First-principles data

With r2SCAN, we obtain for NaCl-type InAs a bulk modulus of 73 GPa. Experiment gives it a bulk modulus of 40.6 GPa (rock-salt, high-pressure phase, extrapolated to zero pressure, EDXD).
With Tersoff (force field), we obtain for 4H-Ge [P6₃/mmc] (relaxed from P63/mmc) a bulk modulus of 76 GPa. Experimentally, Ge (Fd-3m) has a bulk modulus of 77.2 GPa.
Calculations on L12 Ni3Pt [Pm-3m] with PBE yield a bulk modulus of 204 GPa.
With LDA, we obtain for CoAl₂ [Cmmm] a bulk modulus of 158 GPa.